Calculated properties

BiSc$_2$Te$_2$ (R$\bar{3}$m) | r²SCAN | cell volume per atom: 31.1 Å^3/atom